Calculated properties

When the orthorhombic Ge1 Sc1(001) surface [Cmcm] (5.6 Å thick film) is calculated with GGA-PBEsol, the work function is 3.69 eV.